formula  symmetry  system  theory  remark  result
Ca2HfNb3Ir4  No. 21  -  DFT-LDA  doubtful: it includes the strain energy of another functional's geometry  E_form -0.5 eV per atom
Mn2PtNiN  P4/mmm  at 10 GPa  PBEsol+SOC  -  net spin moment 1.4 μ_B/atom
AgAlSTe  No. 5  ordered, space group C2  r2SCAN meta-GGA  -  D_calc 4.807 g/cc; average nearest-neighbour interatomic distance 2.454 Å; a 8.580 Å; b-axis lattice constant 11.01 Å; unit-cell parameter c 8.616 Å; conventional-cell β 91.05 °
Mn2Fe2Ge2N  C2/m  -  DFT (PBEsol)  -  average DOS within approximately ±0.2 eV of the Fermi level 0.899 states/eV per atom; spin polarization P close to the Fermi level -21.41 %; highest spin moment of any atom 1.323 μB
CaFeBi2O6  No. 146  -  OFR2  -  net spin moment 0.2 μ_B/atom
Mo3CAs  No. 63  -  r2SCAN meta-GGA  -  E_form -0.1 eV per atom
RbLiH2Br2Cl2  No. 5  [010] axis strained uniaxially by +1.2%  WC  -  calculated Eg^dir 4.543 eV
C4H12Al2B12Cl12  P21/c  at 2 GPa  r2SCAN+D4  -  calculated Eg^dir 3.438 eV
Mg2PdO4  Cmmm  -  DFT (PBEsol)  doubtful  average electron effective mass 0.93 mₑ
Pb3MgSe4  No. 166  -  PET-OMAD-S (machine-learned potential)  -  mean atomic volume 26 Å^3/atom
CH4N2O  P21212  at 0.5 GPa  HSE06+D3  doubtful: it relaxed to a cell whose proportions differ from the given one's by over 8%  mean atomic volume 8 Å^3/atom
BaLuAgS3  No. 63  biaxially strained by +0.5% in the (001) plane  r2SCAN meta-GGA  -  hole conductivity effective mass (directional harmonic mean) 0.611 mₑ; elastic strain energy 0.352 meV per atom; mean in-plane normal stress in the tension-positive convention 0.610 GPa
ZrTi3O8  Pm  -  HSE06+BSE  -  binding energy of the first direct exciton 0.525 eV; lowest optically allowed excitonic transition energy 3.720 eV; index of refraction at 589 nm (excitons included) 2.469
Ni2PdAl  No. 123  -  WC  -  net spin moment 0.1 μ_B/atom
Sc3RuCoGa4  P-6  -2.4% biaxial strain in the (0001) plane, other dimensions held  MS0  -  calculated bandgap energy 0.0 eV
Fe6AlGaSi4  P6/mmm  -  HSE06 hybrid DFT  doubtful  mean atomic volume 14 Å^3/atom